At the DFT-PBEsol level, F at the coincidence interface of Ir(111) with N-terminated TiN(111) (one solute atom per 1.02 nm², matched at 16:13 surface cells, rotated by 13.9°, TiN strained by 0.8% and 0.8%) (remark: the same calculation in r2SCAN missed its lab check; an idealized interface, with no sites tried inside the TiN) shows a free-surface minus interface segregation energy per solute atom (Rice-Wang, negative = embrittling), with the solute on the Ir fracture surface of -1.26 eV.

At the r2SCAN+rVV10 level, the reaction H2O(g) → OH* + H* (dissociative adsorption; OH goes to the Si atom and H to the Ge atom) at the two atoms of one dimer (bare Si and bare Ge) on otherwise H-covered Si(001) with a (2×1) reconstruction (2.36 nm² simulation cell) shows a change in activation energy on including ZPE, with the adsorbed state as the initial state of -0.16 eV, a difference in zero-point energy between the transition state and the separated reactants of -0.05 eV, a ZPE contribution to the adsorption energy of the precursor state before reaction of 0.11 eV and a change in the product's energy relative to the separated reactants on including ZPE of 0.01 eV.